beryllium zinc selenide (BeZnSe₂) (space group R3m, #160) was studied in r²SCAN, where its computed minimum direct band gap equals 2.899 eV.